Formula & Symmetry & Method & Result \\
\hline
RbScGeBr$_6$ & P312 & r2SCAN+rVV10 & electron effective mass for density of states calculations 20 m_0; N$_c$ at 300 K 2.2e+21 cm^-3; splitting between the lowest and second-lowest conduction bands 0.00 eV; hole eff. mass 12 m_0; DOS effective mass m*$_{DOS}$ (holes) 13 m_0; VB effective density of states at 300 K 1.1e+21 cm^-3 \\
GdTbO$_2$Br$_2$ & P4mm & r2SCAN+rVV10 & electron effective mass for density of states calculations 27 m_0; N$_c$ at 300 K 3.5e+21 cm^-3; gap to the next-higher conduction band in the same spin channel 0.00 eV; hole eff. mass 1.8 m_0; DOS effective mass m*$_{DOS}$ (holes) 2.0 m_0; VB effective density of states at 300 K 6.9e+19 cm^-3 \\